Y on Ga's site in CuAu-I ordered InGaAs2 (P-4m2) (In and Ga in alternate (001) planes (the real alloy is mostly random), charge 0, atom: As with 1 Ga at 2.44 Å, 2 In at 2.61 Å and 1 Y at 2.75 Å, 2.7 Å from the defect) was studied in PBEsol ΔSCF on r2SCAN geometries (remark: such values missed their lab check; one k-point can split like atoms by about 0.3 eV), where its ΔBE(As 3d) vs. defect-free bulk equals -0.33 eV.
Ge at the As position (Ge_As) in zinc-blende gallium monoarsenide (F-43m, no. 216) (charge -1, atom: As with 4 Ga at 2.44 to 2.47 Å, 4.0 Å from the defect) was studied in r2SCAN ΔSCF (remark: such values missed their lab check; one k-point can split like atoms by about 0.3 eV), where its ΔBE(As 3d) vs. defect-free bulk equals -0.28 eV, its initial-state As 3d binding-energy shift with respect to the pristine crystal equals -0.28 eV and its screening contribution to the As 3d binding-energy shift with respect to the pristine crystal equals 0.00 eV.
Within r2SCAN ΔSCF on HSE06 geometries, an As atom (bonded to 1 Al at 2.45 Å and 3 Ga at 2.46 Å; 0.7 Å into the GaAs from the interface) in a stack of epitaxial Al0.25Ga0.75As constrained to the in-plane lattice of its GaAs(001) substrate (remark: atoms' shifts narrowly missed their lab check; one small model of the interface; the alloy is an ordered stand-in) is found to have an As 3d XPS peak shift toward higher binding energy from the average position inside the GaAs of -0.05 eV.
An As atom (bonded to 1 Al at 2.45 Å, 2 Ga at 2.57 Å and 1 In at 2.67 Å; 0.7 Å into the In0.5Ga0.5As from the interface) in a stack of Al2O3/In0.5Ga0.5As(110) stack was studied in r2SCAN ΔSCF on HSE06 geometries (remark: atoms' shifts narrowly missed their lab check; one small model of the interface; the alloy is an ordered stand-in), where its As 3d XPS peak shift toward higher binding energy from the average position inside the In0.5Ga0.5As equals 0.25 eV.
C on As's site in zinc-blende AlAs (F-43m) (charge -1, atom: As with 4 Al at 2.45 to 2.53 Å, 3.9 Å from the defect) was studied in r2SCAN ΔSCF (remark: such values missed their lab check), where its ΔBE(As 3d) vs. defect-free bulk equals -0.36 eV, its initial-state As 3d binding-energy shift with respect to the pristine crystal equals -0.34 eV and its screening contribution to the As 3d binding-energy shift with respect to the pristine crystal equals -0.02 eV.
Within PBEsol ΔSCF on r2SCAN geometries, As at the N position (As_N) in beta-trisilicon tetranitride (charge +2, on the N site with 3 Si at 1.73 Å, atom: As with 1 N at 2.05 Å and 3 Si at 2.24 Å, part of the defect) (remark: such values missed their lab check) is found to have an As 3d core-level binding energy shift relative to substitutional As on the Si site in charge state +1 of -1.95 eV.
As at the O position (As_O) in monoclinic hafnium(IV) oxide (P21/c, no. 14) (charge -1, on the O site with 3 Hf at 2.04 to 2.14 Å, atom: As with 5 Hf at 2.43 to 3.07 Å and 8 O at 2.73 to 3.07 Å, part of the defect) was studied in r2SCAN ΔSCF (remark: such values missed their lab check), where its As 3d core-level binding energy shift relative to substitutional As on the Hf site in charge state +1 equals -6.65 eV, its initial-state As 3d binding-energy shift with respect to the As_Hf defect with charge +1 equals -6.51 eV and its final-state component of the As 3d CLS (vs. As_Hf with q = +1) equals -0.14 eV.
As at the Si position complexed with S at the O position (As_Si–S_O) in α-quartz silicon(IV) oxide (P3221, no. 154) (charge -1, atom: As with 3 O at 1.82 to 1.99 Å and 1 S at 2.28 Å, part of the defect) was studied in r2SCAN ΔSCF (remark: such values missed their lab check), where its As 3d core-level binding energy shift relative to substitutional As on the Si site in charge state +1 equals -5.18 eV, its initial-state As 3d binding-energy shift with respect to the As_Si defect with charge +1 equals -5.21 eV and its final-state component of the As 3d CLS (vs. As_Si with q = +1) equals 0.03 eV.
Within r2SCAN ΔSCF, As at the Si position complexed with B at the C position (As_Si–B_C) in 4H-carborundum (P63mc, no. 186) (4H polytype, charge 0, on the C site with 4 Si at 1.89 Å and the Si site with 4 C at 1.89 to 1.90 Å, atom: As with 1 B at 1.93 Å and 3 C at 1.94 to 1.95 Å, part of the defect) (remark: such values missed their lab check) is found to have an As 3d core-level binding energy shift relative to substitutional As on the Si site in charge state +1 of -1.10 eV, an initial-state As 3d binding-energy shift with respect to the As_Si defect with charge +1 of -1.09 eV and a final-state component of the As 3d CLS (vs. As_Si with q = +1) of -0.01 eV.
Within PBEsol ΔSCF on r2SCAN geometries, As at the N position complexed with a N vacancy (As_N–V_N) in wurtzite gallium mononitride (P63mc, no. 186) (charge -1, atom: As with 4 Ga at 2.27 to 2.33 Å, part of the defect) (remark: such values missed their lab check) is found to have an As 3d core-level binding energy shift relative to substitutional As on the Ga site in charge state +2 of -4.95 eV.